First-principles data

Task: estimate the PW91 result for the (111) surface of antifluorite Mg2Ge (space group Fm-3m) (14.7 Å film).
Answer: E_vac − E_CBM 2.82 eV

Q: What does PBE+D3 give for a nanosheet of indium monoselenide (InSe)?
A: The E_vac − E_CBM is 4.50 eV.

Task: estimate the RPBE result for the (11-20) face of CuTaO3 (space group No. 167) (5.2 Å film).
Answer: E_vac − E_CBM 3.30 eV

Task: estimate the PBE result for the (11-20) surface of CuSi2P3 (space group P3m1) (3.8 Å film).
Answer: E_vac − E_CBM 4.50 eV

Task: estimate the HSEsol result for a nanosheet of W3SeS5 (remark: doubtful).
Answer: E_vac − E_CBM 3.45 eV

Q: What does PBE+D3(BJ) give for a nanosheet of skippenite (Bi2Se2Te) (2 layers)?
A: The E_vac − E_CBM is 4.78 eV.

Q: What does PBE give for the (0001) surface of β-Si3N4 (space group P63/m) (4.4 Å film)?
A: The E_vac − E_CBM is 4.59 eV.
Measurements on Si3N4 (amorphous) find an electron affinity of 2.1 eV.

Q: What does PBEsol give for the (110) surface of Cs2PdF6 (space group Fm-3m) (12.6 Å film)?
A: The E_vac − E_CBM is 5.10 eV.

Task: estimate the PBEsol result for the (110) face of cubic diamond (carbon) (10.1 Å film, hydrogen-capped).
Answer: E_vac − E_CBM 0.96 eV

Task: estimate the HSE06@PBE result for a nanosheet of Ge5SiAsP5 (space group No. 8) (3 layers) (remark: doubtful).
Answer: E_vac − E_CBM 4.05 eV

Task: estimate the rev-vdW-DF2 result for a nanosheet of CdPbO2 (space group No. 99) (1 layer) (remark: doubtful).
Answer: E_vac − E_CBM 2.75 eV

Task: estimate the PBE+D3(BJ) result for the (11-20) face of NaSbSeTe (space group No. 160) (6.3 Å film).
Answer: E_vac − E_CBM 3.97 eV

Q: What does HSE06@PBE give for the (11-20) surface of GaAl2As3 (space group P3m1) (6.0 Å film)?
A: The E_vac − E_CBM is 4.77 eV.

Q: What does PBE give for a sheet of SnGeSe3S?
A: The E_vac − E_CBM is 5.58 eV.

Q: What does PBE give for a film, in (100) orientation, of GaAlO3 (about 12 Å thick (on the ordered crystal's own axes))?
A: The E_vac − E_CBM is 3.57 eV.

Q: What does HSE06@PBE give for the (010) face of KSb2 (space group No. 12) (8.4 Å film)?
A: The E_vac − E_CBM is 3.44 eV.